Task: estimate the r²SCAN+rVV10 result for the ligand transfer O* + Htfac → O-H* + tfac* (tfac = trifluoroacetylacetonate), which hands tfac to a top Si atom (originally bonded to 4 O) on a-SiO₂ with 1.4 free OH/nm² (1.45 nm² slab cell) (remark: one patch of a glass that a learned potential made; the site is in a strained three-membered ring; the surface is metastable, as it has a lower form).
Answer: Bader charge of the reacting Si atom in the activated complex 3.33 e and Bader charge of the reacting H atom in the activated complex 0.67 e